PET-OMat-S (machine-learned potential) run on Hf2Nb2CrN5 (space group I4/mmm), +1.2% biaxial strain in the (001) plane finished: mean atomic volume = 11 A^3/atom
vdW-DF-C09 run on Co2Ag2In3Al3 (space group Pm), -1.5% biaxial strain in the (001) plane finished: average in-plane stress (tensile positive) = -2.160 GPa
PW91 run on VNbO4 (space group P-421m) finished: magnetic moment = 0.3 μB/atom
GGA-PBEsol run on Gd3La3Ga2O10 (space group Fmm2) finished: m_h* (harmonic average over directions) = 1.029 m0, maximum site-projected spin moment = 6.756 μ_B
PBE+U run on Eu3AlP3 (space group Cmce) finished: magnetic moment = 3.0 μB/atom
GGA-PBE run on ordered Cs0.5Rb0.5F (space group P4/mmm) finished: theoretical lowest direct bandgap = 5.172 eV
DFT-LDA run on Pt3Fe (space group Pm-3m), on the lattice of Ni3Fe finished: magnetic moment = 0.0 μB/atom; vs lab value: unstrained Pt3Fe (disordered fcc, Fm-3m): saturation moment per atom = 1 μB (disordered by cold working, low temperature)
GGA-PBE run on Cs2PbSnI6 (space group Pmc2_1), -0.75% biaxial strain in the (001) plane finished: m_e* = 0.49 m0
GGA-PBE run on LiAlO2 (space group P63/mmc) finished: frequency of the lowest Γ-point optical mode (negative values denote imaginary frequencies) = -227.0 cm^-1, average high-frequency dielectric constant = 3.029, n_avg (long-wavelength limit, mean over directions) = 1.740, extraordinary minus ordinary refractive index = -0.087; vs lab value: LiAlO2 (phase not stated): refractive index = 1.606 (at 589 nm, along c)
GGA-PBE run on anti-NiAs-type NbN finished: ρ = 8.134 g/cm3, ⟨d_NN⟩ = 2.239 Å, unit-cell edge length a = 2.933 Å, unit-cell edge length c = 5.858 Å, minimum Nb–neighbor distance d_min = 2.239 Å; vs lab value: a = 2.967, c = 5.547 Å (δ', anti-NiAs type); NbN (fcc, Fm-3m): density = 8.47 g/cm³
DFT-LDA run on Mg2TiGeO6 (space group R3), -3% biaxial strain in the (0001) plane, other dimensions held (remark: doubtful: the differences between the cells may be largely numerical noise or rounding) finished: m_h* (harmonic average over directions) = 1.302 m0
r²SCAN run on ScGaAs2O8 (space group P-4) finished: m_e* = 0.71 m0